When Al$_2$BrIS$_2$ (Pmm2) is calculated with optB88-vdW (remark: doubtful), the hole effective mass (harmonic mean over directions) is 0.509 m_0.